According to PBE0, MgZrO3 (magnesium zirconate) (space group R3c) has an energy of formation of -3.25 eV/atom.
According to a photodiode's simulation (drift-diffusion, with HSE06's gap and carriers and r2SCAN's spectrum), AgInS2 (space group Pna21) (wavelength: 193, thickness: 2000, diameter: 50, bias: 3, gap: HSE06, bands: hse06) has a photodiode bandwidth of 9.97 GHz, a quantum efficiency at 193 nm of 100 %, a bandwidth-efficiency product of 9.97 GHz and a saturation current density of 368.8 A/cm².
According to r2SCAN, harmonic, Ti5C4N (space group R-3m) has a top of the phonon spectrum by r2SCAN of 745 cm⁻¹, a lowest phonon among the waves that double the cell (negative if imaginary) by r2SCAN of 81 cm⁻¹ and a ratio of the lowest phonon gap's upper edge to its lower by r2SCAN (1 if there is no gap) of 1.00.
According to r2SCANh, NaLuO2 (space group R-3m) has a net moment of 0.00 μB/atom.
Measurements on BaTi2O5 (C2) find a static permittivity of 182 (ceramic, 253 K, at 1 MHz). According to r2SCANh, BaTi2O5 (barium dititanate) (space group Pnma) has a static permittivity of 17.8.
At the r2SCAN+rVV10 level, KZnScTe3 (space group Cmcm) shows a bulk modulus of 26 GPa.
In the lab, Fe5Si3 (P63/mcm) shows a band gap of 0 eV (metallic, no gap). According to r2SCAN, xifengite (Fe5Si3) has a computed band gap of 0.00 eV.
At the r2SCAN level, the (111) surface plane of Cu4AgSn (space group F-43m) shows a surface energy of 1.17 J/m2.